TiCu$_2$BaS$_4$ in I222, orthorhombic | LDA (remark: doubtful: it includes the strain energy of another functional's geometry) | heat of formation -1.15 eV per atom
NaDyO2 in R-3m | OFR2 | magnetization M 1.25 Bohr magnetons per atom